Ag1 Al1 Ni1 (I4mm), substitutional zinc impurity at the nickel site, 1 in 9 by DFT (r2SCAN) → density of states within about 0.4 eV of the Fermi level 0.367 states/eV per atom